DFT results

| formula | space group | system | theory | remark | magnetic moment [μB per atom] |
|---|---|---|---|---|---|
| Na<sub>3</sub>Mn<sub>2</sub>BiO<sub>6</sub> | C2/m, monoclinic | - | HSE | - | 0.00 |
| Co<sub>2</sub>AgCu | P4mm, tetragonal | - | HSEsol | doubtful: the cells may be in different spin or electronic states, so their differences needn't come from the stated change | 0.95 |
| VReFe<sub>4</sub> | F-43m, cubic | - | GGA-PBEsol | - | 0.58 |
| RhCo<sub>3</sub>Ag<sub>3</sub>Cu | P-4m2, tetragonal | under biaxial strain of -0.75% in the (110) plane | r²SCAN | - | 0.83 |
| ZrVS3Se | Pm | +1.5% uniaxial strain along [010] | r2SCAN+rVV10 | - | 0.17 |
| MnNi2 | Cm | - | optPBE-vdW | - | 0.00 |
| InCrFCl<sub>2</sub> | P4/mmm, tetragonal | 120° spin-spiral state | GGA-PBEsol | - | 0.00 |
| NpSi2 | C2/c | +3% biaxial strain in the (010) plane | GGA-PBEsol | - | 0.00 |
| Cu<sub>3</sub>Fe<sub>7</sub>Ni<sub>2</sub>Pd<sub>2</sub> | P4mm, tetragonal | - | HSE | - | 1.69 |
| UCo<sub>2</sub>Ge<sub>2</sub> | I4/mmm, tetragonal | under biaxial strain of +0.8% in the (001) plane | GGA-PBEsol | - | 0.55 |
| CrMnO3 | Pna21 | - | PBE+U | - | 1.40 |
| GdTe2 | P4/nmm | +2% uniaxial strain along [001], other dimensions held | mBEEF | - | 2.33 |